Simulation summary

Task: estimate the scalar-relativistic r2SCAN result for an isolated pair of neutral Pd and Hg atoms (lowest electronic state found).
Answer: excitation energy from the lowest to the next electron configuration found at 1.3 Å 0.22 eV and excitation energy from the lowest to the next electron configuration found at 1.4 Å 0.91 eV

Task: estimate the scalar-relativistic r2SCAN result for an isolated neutral Ge–Ag atom pair (lowest-lying electronic state obtained).
Answer: excitation energy from the lowest to the next electron configuration found at 1.8 Å 0.42 eV, excitation energy from the lowest to the next electron configuration found at 2 Å 0.56 eV and excitation energy from the lowest to the next electron configuration found at 2.2 Å 0.64 eV